First-principles data

Calculations on an As vacancy near the heterointerface of In0.5Al0.5As grown pseudomorphically on In0.5Ga0.5As(001) (at a depth of 3.7 Å in the In0.5Ga0.5As from interface 1, with 2 Ga + 2 In as nearest neighbors) with hybrid DFT (HSE06) (remark: one site in one model; one charge is only metastable; not converged with the cell's size; this method missed its lab check) yield a transition level above valence band of In0.5Al0.5As (0/-1) of 0.93 eV, a transition level below conduction band of In0.5Al0.5As (0/-1) of 0.41 eV, a transition level above valence band of In0.5Ga0.5As (-1/-2) of 1.18 eV, a transition level below conduction band of In0.5Ga0.5As (-1/-2) of -0.66 eV, a transition level above valence band of In0.5Al0.5As (-1/-2) of 1.4 eV and a transition level below conduction band of In0.5Al0.5As (-1/-2) of -0.06 eV.